Task: estimate the scalar-relativistic Hartree-Fock result for the F + Pb system (two neutral atoms in free space) (lowest-lying state found, measured from the free-atom dissociation limit) (remark: not checked against measurements).
Answer: V(r = 0.6 Å) 648.2 eV, V(r = 0.7 Å) 380.7 eV and V(r = 0.8 Å) 232.1 eV